{"compound": "TiN (titanium(III) nitride)", "space_group": "#225", "system": "brittle cleavage along a (100) sheet of Ni solutes occupying Ti lattice sites, 1 Ni per 4 primitive 2D cells (2.79 nm⁻²), neutral cell, cleavage plane between layers 2.12 Å apart, both faces expose Ti and N", "method": "r2SCAN", "rigid decohesion energy at an opening of 2.2 Å [J/m2]": 3.327, "unrelaxed W_sep at large separation [J/m2]": 3.578}
{"compound": "PbS (lead monosulfide)", "space_group": "#225", "system": "brittle cleavage parallel to the (111) crystallographic plane, split across an interplanar gap of 1.73 Å, exposing lead on one face and sulfur on the opposite face", "method": "r2SCAN", "rigid decohesion energy at an opening of 0.15 Å [J/m2]": 0.039, "rigid decohesion energy at an opening of 0.3 Å [J/m2]": 0.146, "rigid decohesion energy at an opening of 0.45 Å [J/m2]": 0.306, "rigid decohesion energy at an opening of 0.6 Å [J/m2]": 0.506, "rigid decohesion energy at an opening of 0.8 Å [J/m2]": 0.809, "rigid decohesion energy at an opening of 0.95 Å [J/m2]": 1.049}
{"compound": "Rh", "space_group": "Fm-3m", "system": "cleavage through a sheet of Sn on Rh sites in the (111) plane, 4.0 Sn per nm² or 1 per 4 primitive cells of the plane, neutral cell, cut between atomic planes 2.19 Å apart", "method": "r2SCAN", "unrelaxed W_sep at large separation [J/m2]": 3.950}
{"compound": "Ru (elemental ruthenium)", "space_group": "#194", "system": "brittle cleavage along a (0001) sheet of Al solutes occupying Ru lattice sites, Al areal density 7.9 nm⁻², i.e. 1 per 2 in-plane primitive cells, uncharged cell, interlayer spacing 2.13 Å at the cut", "method": "r2SCAN", "remark": "r2SCAN probably overstates the clean faces' magnetism", "rigid decohesion energy at an opening of 0.25 Å [J/m2]": 0.397, "rigid decohesion energy at an opening of 0.45 Å [J/m2]": 1.010, "rigid decohesion energy at an opening of 0.54 Å [J/m2]": 1.310, "rigid decohesion energy at an opening of 0.65 Å [J/m2]": 1.676, "rigid decohesion energy at an opening of 0.9 Å [J/m2]": 2.446, "rigid decohesion energy at an opening of 1.4 Å [J/m2]": 3.544}